Calculated properties

Compound	Case	Theory	Remark	Stable charge state at the VBM of amorphous Al2O3 [e]	Stable defect charge for the Fermi level at the bottom of the conduction band of amorphous Al2O3 [e]
V_O with added Cl near the a-Al2O3/a-SiO2 interface	1.2 Å into the amorphous Al2O3 from interface 1	DFT (r2SCAN)	one site in one model; shallow levels aren't counted; includes a wider rearrangement of the stack	1	-1